First-principles data

Calculations on an O atom (in C6H18N3O3Sn; bonded to H and O; donating an H bond to O) of the adsorbed product of the step O-Sn(NMe2)3* + O3 → O-Sn(NMe2)2(NMeCH2-OOOH)* (earlier: Sn(NMe2)4 binds at O-H and loses NMe2 as HNMe2) on α-cristobalite SiO2(101) with 4.9 single silanols per nm² (coverage 0.61 per nm²) with r²SCAN on r²SCAN+rVV10 geometries (remark: the product may have lower forms) yield a Bader charge of O (ground state) of -0.63 e.